Calculated properties

Zr6N6Te2S (P-31m, No. 162) was studied in HSE (remark: doubtful: the cell and its end members may not have kept one structure), where its excess enthalpy over a mechanical mixture of P-3m1 Zr2N2Te and P-3m1 Zr2N2S equals 38.66 meV atom⁻¹.